First-principles data

Zn-doped Σ13 (320)[001] symmetric tilt grain boundary in fcc Cu (solute on the Cu site 1.3 Å away from the interface plane, boundary area of 0.69 nm² per solute atom) was studied in r2SCAN meta-GGA (remark: this method missed its lab check), where its E_seg relative to a substitutional site in bulk Cu (negative if bound) equals -0.05 eV. Within rev-vdW-DF2//r2SCAN+rVV10, CF4 on amorphous SiO2 with 4.1 Si-CH3 groups/nm² (molecular adsorption, coverage 0.69 nm⁻²) (remark: not checked against measurements; one small patch, and a learned potential made the glass) is found to have an adsorption energy E_ads (negative = exothermic) of -0.27 eV. Within r2SCAN-D4//ωB97X-D3(BJ), the dissociative attachment process e + SnFCl2 → F⁻ + SnCl2 in the gas phase (remark: not checked against measurements) is found to have an Eth (thermochemical, 0 K) of -0.23 eV. Within r2SCAN+rVV10, (dimethylamino)trimethylsilane adsorbed on bare Mo(110) (1.12 nm² cell) is found to have a minimum interatomic distance between N of the adsorbed molecule and Mo of the substrate surface of 2.45 Å, an adsorption-induced elongation of the molecule's longest-stretched Si-N bond of 5 % and a net charge of the adsorbed molecule by Bader charge analysis of -0.12 e. the aqueous speciation reaction [TaO(OH)3(H2O)2] + C7H6O2 = [Ta(C7H5O2)(OH)4(H2O)] + H2O (ligand, in any protonation state: benzoate) was studied in r2SCAN-D4/SMD//B3LYP-D4 with 12 explicit outer waters (remark: not checked against measurements, and ωB97M-V/SMD's mean absolute error on binding constants is 1.8 log units), where its log Keq at 25 °C equals 2.7. atomic P on the ferromagnetic Co(0001) surface (2.1 P/nm², most stable site) was studied in rev-vdW-DF2, where its max. host atom displacement equals 0.07 Å and its lattice distortion energy of the host equals 0.08 eV. An O atom (neighbours Ga at 1.82 Å (which has 3 O), In at 2.18 Å (5 O), In at 2.18 Å (6 O); 3.13 Å from the defect) at an O vacancy (charge +1; the missing O was bonded to 3 In and 1 Ga; nearest metals In at 1.7 Å, Ga at 2.0 Å, In at 2.5 Å, In at 2.5 Å and Zn at 3.3 Å) in low-density non-crystalline InGaZnO4 (mass density 5.53 g/cm³) was studied in r2SCAN meta-GGA (remark: a learned potential made the glass; this form is never the stable one in HSE06), where its integrated s spin density within the atom's PAW sphere equals 0.004 electrons and its p contribution to the atom's net spin in its projector augmented-wave (PAW) sphere equals 0.056 electrons. the gas-phase dissociative ionization e⁻ + BH3(NMe3) → BH3⁺ + NMe3 + 2 e⁻ was studied in PBE0-D3(BJ)//ωB97X-D3(BJ) (remark: not checked against measurements), where its Eth (thermochemical, 0 K) equals 13.34 eV. Within HSE06 hybrid DFT, Pt5MgP (P4/mmm) (r2SCAN-optimized geometry) is found to have a ballistic-limit conductance per cross-sectional area, current crossing the (001) plane of 0.441 ×10¹⁵ S/m², a ballistic-limit conductance per cross-sectional area, current crossing the (100) plane of 0.459 ×10¹⁵ S/m², a ballistic-limit conductance per cross-sectional area, current crossing the (110) plane of 0.468 ×10¹⁵ S/m², a ballistic-limit conductance per cross-sectional area, current crossing the (101) plane of 0.468 ×10¹⁵ S/m² and a ballistic-limit conductance per cross-sectional area, current crossing the (111) plane of 0.472 ×10¹⁵ S/m². Within PBE0-D3(BJ)//ωB97X-D3(BJ), the dissociative attachment process e + RuO2F → O⁻ + RuOF in the gas phase (remark: not checked against measurements; a ground state's spin is unsure) is found to have an Eth (thermochemical, 0 K) of 3.24 eV. Within RPBE//rev-vdW-DF2, the splitting of surface-bound OH into adsorbed hydrogen and oxygen atoms on Al/Ni-terminated NiAl(110) is found to have a barrier height from the adsorbed reactant to the transition state of 0.94 eV. The reaction RuCl2(PMe3)* → RuCl2(PMe3)(g) at the added Ru atom (originally bonded to 3 Ru) on Ru(0001) surface with an adatom (periodic surface cell, 1.57 nm² in area) was studied in rev-vdW-DF2//r2SCAN+rVV10 (remark: not checked against measurements; a state may be metastable; another spin state is close in energy; its electronic state is in doubt), where its desorption energy (E_des) of the etch product equals 4.29 eV.